First-principles data

crystal & symmetry & case & theory & result \\
\hline
4H-SiC & P63mc & Ti on Si's site, on the 2a site with 4 C neighbours at a mean 1.88 Å & HSE06 & nearest-neighbour Ti–C distance, charge state -1 2.02 angstrom; Ti off-site displacement, q = -1 0.12 angstrom \\
boron carbide & Cm & Ti_{i} defect & HSE06 & nearest-neighbour Ti–C distance, charge state +4 1.90 angstrom; nearest-neighbour Ti–B distance, charge state +3 2.07 angstrom; nearest-neighbour Ti–B distance, charge state +2 2.01 angstrom; nearest-neighbour Ti–C distance, charge state +1 1.99 angstrom; nearest-neighbour Ti–B distance, charge state 0 1.94 angstrom; nearest-neighbour Ti–B distance, charge state -1 1.95 angstrom \\
carbon & Fd-3m & Ti_{C} defect & HSE06 & nearest-neighbour Ti–C distance, charge state +1 1.80 angstrom; Ti off-site displacement, q = +1 0.47 angstrom; nearest-neighbour Ti–C distance, charge state 0 1.78 angstrom; Ti off-site displacement, q = 0 0.50 angstrom; nearest-neighbour Ti–C distance, charge state -1 1.82 angstrom; Ti off-site displacement, q = -1 0.06 angstrom \\